DFT results

Ir2La3PdSn3 in P-62m, No. 189; DFT (r2SCAN); avg. Bader charge (La): 1.46 e; avg. Bader charge (Ir): -1.57 e; avg. Bader charge (Pd): -0.97 e; avg. Bader charge (Sn): -0.08 e